Simulation summary

When InGaN2 in P3m1 (+1.5% uniaxial strain along [1-100]) is calculated with revPBE+D3(BJ), the volume is 13.5 Å³/atom.
When C15 HfZn2 in Fd-3m is calculated with vdW-DF-cx (remark: without LO-TO splitting), the maximum zone-center phonon frequency (no LO-TO splitting) is 289 cm-1.
We ran PBE+U on delafossite ScCuO2 in R-3m (+2.25% shear strain between [11-20] and [1-100]) (remark: doubtful) and found that its electron band mass is 0.67 m_0.
We ran DFT (PBEsol) on ZrSi2O6 in C222 (-4.5% biaxial strain in the (100) plane, other dimensions held) and found that its average nearest-neighbour interatomic distance is 1.635 Å, its minimum distance from Si to its nearest neighbors is 1.592 Å and its longest center-to-vertex distance in the Si coordination polyhedron is 1.604 Å.
We ran PBE+D3(BJ) on InGa3Se3S in P3m1 and found that its lattice constant a is 3.794 Å, its c-axis length is 16.04 Å, its density is 4.925 g cm⁻³, its average nearest-neighbour interatomic distance is 2.481 Å, its minimum distance from Ga to its nearest neighbors is 2.445 Å and its longest center-to-vertex distance in the Ga coordination polyhedron is 2.624 Å.
We ran DFT-LDA on Mn3HgSTe3 in P3m1 (remark: doubtful) and found that its density of states within about 0.2 eV of the Fermi energy is 0.454 states/eV per atom.
We ran r2SCAN meta-GGA on Hf3SnO8 in P2/m and found that its volume is 12.3 Å³/atom.
When CaSrZrSnO6 in P4/mmm is calculated with HSE06@PBE, the calculated E_g is 3.76 eV.
We ran GFN1-xTB (tight binding) on Ga4SbAs3 in P-43m (+1.5% uniaxial strain along [110]) and found that its elastic strain energy is 1.205 meV atom⁻¹ and its stress along the uniaxial loading direction (positive for tension) is 1.026 GPa.
When W2S3Se in Cm (+2% biaxial strain in the (100) plane) is calculated with PBE0, the calculated E_g is 1.87 eV.
When HfGeO4 in P-4m2 is calculated with DFT (PBEsol), the electron band mass is 0.25 m_0.
When MoReS4 in P-6m2 is calculated with rev-vdW-DF2, the density of states within about 0.2 eV of the Fermi energy is 0.612 states/eV per atom.
When Ca2PI in R-3m (+2.4% uniaxial strain along [11-20]) is calculated with GLLB-SC, the directionally averaged hole effective mass (harmonic mean) is 0.831 m_0.
When SnGeTe2 in Fd-3m is calculated with PET-OMAD-S (machine-learned potential), the volume is 28.2 Å³/atom.
When PbLa2ZrO6 in I-42m is calculated with DFT (PBEsol), the volume is 16.3 Å³/atom.
We ran GW (G₀W₀@LDA) on Al2PAs in P3m1 and found that its calculated direct band gap is 2.536 eV.